amorphous InGaZnO4 of low density (4.75 g/cm³), O atom (bonded to 2 In and 1 Zn at 1.93 to 2.06 Å), defect-free, quenched sample 4 | LAK on r²SCAN geometries (remark: such values missed their lab check; a learned potential made the glass) | quadrupole coupling C_Q of ¹⁷O 5.19 MHz